At the HISS+SOC level, LiAgCdSiSe3Te (P1) shows a mean electron mass of 0.19 electron masses.

According to r²SCAN, CaMgYWO6 (Cm) has a lowest optical phonon at the zone centre (negative if imaginary) of 123.5 cm⁻¹.

At the rev-vdW-DF2 level, CH2As4 (Pm) shows an energy of formation of 0.37 eV per atom.

At the r2SCAN+D3(BJ) level, BaSrCd2O2S2 (P3m1) shows a volume of 22.4 Å³ per atom.

At the r2SCAN+D3(BJ) level, tellurantimony (Sb2Te3) ([11-20], [0001] shear strain component = +3.6%) shows a lowest optical phonon at the zone centre (negative if imaginary) of 45.68 cm⁻¹.

At the PET-OMat-S (machine-learned potential) level, MgCd2Zn2S5 (Imm2) (-0.5% biaxial strain in the (001) plane) shows a volume of 23.0 Å³ per atom.

According to optB88-vdW, Hg8S6TeSe (Pm) has an energy of mixing from Hg4S3Se and Hg4S3Te in the Pmn21 structure of 1.617 meV/atom.

At the HSE06+D3(BJ) level, SeO2 (P42/mbc) (+2.25% shear strain between [110] and [001]) shows a lowest optical phonon at the zone centre (negative if imaginary) of 46.02 cm⁻¹.

At the PBEsol level, MgPb2SnTeS3 (Pm) shows a shear modulus (Hill average) of 21.87 GPa, a Young's modulus (Hill average) of 56.68 GPa, a highest zone-centre vibration of the computed cell of 250.1 cm⁻¹, an energy of mixing from MgPb2SnTe4 and MgPb2SnS4 in the P2/m structure of 27.40 meV/atom, a Poisson's ratio (Hill average) of 0.296 and a longitudinal speed of sound in a polycrystal of 3.446 km/s.

According to r²SCAN, Ga2AlB3N2P4 (Cm) has an energy of formation of -0.39 eV per atom.

At the PBEsol level, In3Ga2As4Sb (R3m) (+2% biaxial strain in the (0001) plane, other dimensions held) shows an energy relative to the unstrained cell of 8.477 meV/atom and a mean in-plane stress, positive in tension of 2.383 GPa.

At the PBEsol level, ordered Mg0.5Cd0.5Se (I-42d) shows a static permittivity of 8.8.